Computed values

## Mn adatom on Nb(100)
PBEsol results
remark: the same calculation in r2SCAN+rVV10 missed its lab check on metal adatoms; functionals disagree on its spin
adatom adsorption energy, E_ads = E(slab+atom) − E(slab) − E(atom): -4.534 eV

## Re monomer on monolayer MoTe2
PBEsol results
remark: the same calculation in r2SCAN+rVV10 missed its lab check on metal adatoms; the adatom is metastable, as it's lower once it enters or rearranges the surface
adatom adsorption energy, E_ads = E(slab+atom) − E(slab) − E(atom): -2.061 eV